Computed values

DFT-LDA gives SrZn2AlGe (space group I4mm) a formation energy of -0.38 eV/atom. SevenNet-l3i5 (machine-learned potential) predicts that In4NAs3 (space group Pmm2) has a formation energy of -0.06 eV/atom. hybrid DFT (HSE06) gives MgLaZnIn2 (space group I-4m2) (remark: doubtful: it includes the strain energy of another functional's geometry) a formation energy of -0.43 eV/atom. DFT (r2SCAN) gives InNbO4 (space group P21212) a formation energy of -2.42 eV/atom.